DFT results

chalcopyrite ZnSiN₂ by r²SCAN50 → calculated min. direct gap 7.722 eV
WNbTe4 (space group Amm2) by HSE06 → calculated band gap E_g 0.0 eV
B2PAs (space group I-42d), -3% uniaxial strain along [110] by PBEsol (remark: doubtful) → static relative permittivity 10
LaTaSbO (space group P4/nmm) by HSE06 → average volume per atom 21 Å³/atom
K₂Mg₃GeP₄ (space group C222, no. 21) by PBEsol+D3(BJ) → formation enthalpy -0.5 eV atom⁻¹
WVRu₆ (space group P6̄m2, no. 187) by PBEsol+DMFT → largest screened d-shell local moment in the paramagnetic phase 0.340 μB, largest equal-time local magnetic moment of any d shell 1.881 μB, quasiparticle mass enhancement factor m*/m_b 1.198
In₂AlP₂As (space group P3̄m1, no. 164) by r²SCAN → elastic modulus C33 133.2 GPa, elastic modulus C44 42.74 GPa, Poisson's ratio (Voigt–Reuss–Hill average) 0.317, polycrystalline longitudinal elastic wave velocity v_l 4.963 km/s, transverse elastic wave velocity in the polycrystal 2.571 km/s, Θ_D (elastic) 316.4 K
Sn2Si5Ge (space group Pm) by PET-OMat-S (machine-learned potential) → average volume per atom 24 Å³/atom
ZrCu₂Si₂ (space group I4/mmm, no. 139) by PET-OMat-S (machine-learned potential) → K_0 142 GPa
LuCoPO (space group P4/nmm, no. 129), biaxial ε_∥ = -1.5%, (001) plane by HSE06 → calculated band gap E_g 0.0 eV
TiFeNiSi2 (space group I-4m2) by PBEsol → density of states within about 0.2 eV of the Fermi energy 0.661 states/eV per atom, VRH shear modulus G 87.68 GPa, VRH Young's modulus 227.9 GPa, elastic modulus C11 272.4 GPa, elastic modulus C12 144.6 GPa, elastic modulus C13 133.7 GPa
Mg₂ZnCdIn₂ (space group P4̄m2, no. 115) by r²SCAN (remark: doubtful: the cell and its end members may not have kept one structure) → ΔH_mix relative to MgZnIn (F4̄3m) and MgCdIn (F4̄3m) -1.978 meV/atom